Computed values

Q: What does r²SCAN+SOC give for ZnPt$_7$Si$_2$ (#139)?
A: The average DOS within approximately ±0.4 eV of the Fermi level is 0.401 states/eV per atom.